DFT results

At the r2SCAN meta-GGA level, Mo1 O6 Pb1 Ra2 (I4/m) shows a ΔEf of -2.4 eV atom⁻¹. According to r2SCAN meta-GGA, Rh3 S12 Sc5 (R-3) has a ΔEf of -1.6 eV atom⁻¹. At the r2SCAN meta-GGA level, Au2PbP2 (Cmcm) shows a ΔEf of -0.2 eV atom⁻¹. At the r2SCAN+rVV10 level, Be3 Se4 Zn1 (Pmn2_1) shows a ΔEf of -0.9 eV atom⁻¹.